Calculated properties

Calculations on Ta3Ir5 (Amm2, no. 38) with LDA yield a V/N of 15.0 Å³ per atom.